tetragonal TiPd$_2$Zn$_3$ (space group P4mm) by DFT-PBEsol => formation enthalpy -0.4 eV atom⁻¹
Ag$_{2}$BeBrI$_{3}$ (space group Cm, No. 8) by DFT-r2SCAN => formation enthalpy -0.7 eV atom⁻¹
tetragonal PdFe$_8$ (space group I4/mmm) by optB88-vdW (remark: doubtful: it includes the strain energy of another functional's geometry) => formation enthalpy 0.0 eV atom⁻¹
trigonal KGeSb (space group P3m1) by BEEF-vdW => formation enthalpy -0.3 eV atom⁻¹
Zr3IrGa5 (space group P-62m) by DFT (LDA) => formation enthalpy -0.7 eV atom⁻¹
tetragonal SnGe$_4$C (space group I-4m2) by DFT-r2SCAN => formation enthalpy 0.5 eV atom⁻¹
Al4TeS5 (space group P1) by DFT-r2SCAN => formation enthalpy -1.1 eV atom⁻¹
L21 ScPt$_2$In by DFT-HSE06 (remark: doubtful: it includes the strain energy of another functional's geometry) => formation enthalpy -1.1 eV atom⁻¹
Ti3VC2Si2 (space group P3m1) by MS1 => formation enthalpy -0.7 eV atom⁻¹
Pt3Cd2Cu (space group P-3m1) by DFT-r2SCAN => formation enthalpy -0.2 eV atom⁻¹
MgAs2 (space group P21/m) by DFT-HSE06 => formation enthalpy -0.2 eV atom⁻¹
tetragonal PdCo$_8$ (space group I4/mmm) by DFT-r2SCAN => formation enthalpy 0.0 eV atom⁻¹
rhombohedral TaWMoC$_3$ (space group R3) by DFT-PBEsol => formation enthalpy -0.2 eV atom⁻¹
tetragonal Zr$_8$Sn$_3$Ge (space group I4mm) by DFT (LDA) (remark: doubtful: it includes the strain energy of another functional's geometry) => formation enthalpy -0.6 eV atom⁻¹
rhombohedral Hg$_3$Cd$_2$Se$_5$ (space group R3m) by DFT-r2SCAN => formation enthalpy -0.5 eV atom⁻¹
AuCu$_{3}$N (space group Pm$\bar{3}$m, No. 221) by rev-vdW-DF2 => formation enthalpy 0.1 eV atom⁻¹
monoclinic Be$_2$Zn$_2$S$_3$Se (space group Pm) by DFT-PBEsol => formation enthalpy -0.9 eV atom⁻¹
orthorhombic LaAuSi (space group Pmma) by optPBE-vdW (remark: doubtful: it includes the strain energy of another functional's geometry) => formation enthalpy -0.8 eV atom⁻¹
tetragonal CdZn$_4$STe$_4$ (space group I-4) by DFT-PBEsol => formation enthalpy -0.5 eV atom⁻¹
Mg2Pt4Pd2B (space group I4/mmm) by SCAN (remark: doubtful: it includes the strain energy of another functional's geometry) => formation enthalpy -0.8 eV atom⁻¹
WRuN (space group P2/m) by DFT-PBEsol => formation enthalpy -0.1 eV atom⁻¹
tetragonal Co$_4$Ni$_2$AlIn$_5$ (space group I4/mmm) by DFT-HSE06 => formation enthalpy 0.1 eV atom⁻¹
tetragonal ZrTiPd (space group P4/mmm) by SevenNet-l3i5 (machine-learned potential) => formation enthalpy -0.5 eV atom⁻¹
Nb2Zn (space group I4/mcm) by r2SCAN+D3(BJ)-ATM => formation enthalpy 0.0 eV atom⁻¹